Formula & Case & Theory & Remark & Result \\
\hline
BH2 adsorbed on Ir(111) already carrying 7.8 Cl adatoms per square nanometre & 1.03 nm² cell & rev-vdW-DF2 & the layer rearranges into a higher form than its reference, and a lower one may exist; an adsorbed state may be short-lived; the search may have missed a lower arrangement of the layer & Bader charge on the adsorbate (net) 0.29 e; work function change upon adsorption, ΔΦ -0.18 eV; upper end of the adsorbate's harmonic vibrational spectrum 2553 cm-1 \\
CH2CHCHN(CH2)CH2 on Si-terminated NiSi2(111) with 7.8 O atoms per nm² preadsorbed & 1.15 nm² cell & rev-vdW-DF2 & the surface itself rearranges; the layer rearranges into a lower form than its reference; an adsorbed state may be short-lived; the search may have missed a lower arrangement of the layer; may include a further rebuilding of the surface & Bader charge on the adsorbate (net) -1.65 e; work function change upon adsorption, ΔΦ -1.09 eV; upper end of the adsorbate's harmonic vibrational spectrum 3050 cm-1 \\
SiMe3(NMe2) adsorbed on hydroxylated monoclinic ZrO2(-111), with 2.3 terminal OH, 2.3 bridging OH and 2.3 H2O per nm² & coverage 0.75 per nm², intact & r²SCAN+rVV10 & - & Bader charge on the adsorbate (net, positive for electron loss) 0.07 e; adsorption-induced change in vacuum level, ΔE_vac -0.62 eV \\
RuF5 adsorbed on Ru(0001) already carrying 13.8 Al adatoms per square nanometre & 1.02 nm² cell & rev-vdW-DF2 & an adsorbed state may be short-lived; it may split as it lands & Bader charge on the adsorbate (net) -3.21 e; work function change upon adsorption, ΔΦ 1.12 eV; upper end of the adsorbate's harmonic vibrational spectrum 591 cm-1 \\
CH3 adsorbed on Al-terminated RuAl(100) precovered with 1.9 chd per nm² & 1.61 nm² cell, chd: 1,3-cyclohexadiene & rev-vdW-DF2 & - & Bader charge on the adsorbate (net) -0.79 e; work function change upon adsorption, ΔΦ 0.15 eV; upper end of the adsorbate's harmonic vibrational spectrum 2962 cm-1 \\
N2H4 adsorbed on Mo(110) precovered with 1.8 CH2CHCHCH2 per nm² & 1.12 nm² cell & rev-vdW-DF2 & the layer has a lower arrangement that the search missed & Bader charge on the adsorbate (net) -0.01 e; work function change upon adsorption, ΔΦ -0.74 eV; upper end of the adsorbate's harmonic vibrational spectrum 3329 cm-1 \\
AlEt3 adsorbed on bare GaAs(110) & coverage 0.74 per nm², intact & r²SCAN+rVV10 & partly dissociated, with a bond stretched by over 18% & Bader charge on the adsorbate (net, positive for electron loss) 0.23 e; adsorption-induced change in vacuum level, ΔE_vac -0.46 eV \\
CH3 adsorbed on Al-terminated θ-CuAl2(001) precovered with 2.2 Me-amd per nm² & 1.83 nm² cell, Me-amd: N,N'-dimethylacetamidinate & rev-vdW-DF2 & the layer has a lower arrangement that the search missed & Bader charge on the adsorbate (net) -0.75 e; work function change upon adsorption, ΔΦ 0.09 eV; upper end of the adsorbate's harmonic vibrational spectrum 3021 cm-1 \\
N2 adsorbed on Rh(111) precovered with 2.5 Me-amd per nm² & 1.57 nm² cell, Me-amd: N,N'-dimethylacetamidinate & rev-vdW-DF2 & - & Bader charge on the adsorbate (net) -0.29 e; work function change upon adsorption, ΔΦ 0.11 eV; upper end of the adsorbate's harmonic vibrational spectrum 2084 cm-1 \\
CHCHCHCHCHC adsorbed on Pt(111) & - & rev-vdW-DF2 & - & Bader charge on the adsorbate (net) -0.18 e; adsorption-induced work function change at a coverage of one adsorbate per 1.29 nm² -0.98 eV; upper end of the adsorbate's harmonic vibrational spectrum 3029 cm-1 \\
PtF6 adsorbed on a PtSi(011) slab (axes b < a < c), Si-terminated and precovered with 5.7 I per nm² & 1.58 nm² cell & rev-vdW-DF2 & the surface itself rearranges; includes a transfer of charge that depends on the cell, and is probably overstated; an adsorbed state may be short-lived; only a state on top of the layer, and a chemisorbed one may have been missed & Bader charge on the adsorbate (net) -1.40 e; work function change upon adsorption, ΔΦ 1.79 eV; upper end of the adsorbate's harmonic vibrational spectrum 611 cm-1 \\
Ni(cyclo[CCHCHCHCH])/NiAl(100) (Al-terminated) & - & rev-vdW-DF2 & - & Bader charge on the adsorbate (net) -3.30 e; adsorption-induced work function change at a coverage of one adsorbate per 1.0 nm² -0.27 eV; upper end of the adsorbate's harmonic vibrational spectrum 3077 cm-1 \\